{"formula": "amorphous SiO2 with 4.1 OH per nm²", "case": "band of the rock of CH2 bonded to two C (mixed with the rock of CH3 bonded to C; one mode per cell) at the reacting site before the step O-H* + O-Ru(EtCp)* → (O)2Ru* + EtCpH (earlier: Ru(EtCp)(dmpd) binds at O-H and loses dmpd as Hdmpd; dmpd = 2,4-dimethylpentadienyl), 1.5 nm² cell", "xc": "GGA-PBEsol", "remark": "such values missed their lab check in r2SCAN+rVV10; one small patch, and a learned potential made the glass", "ν̃_harm [cm-1]": 758}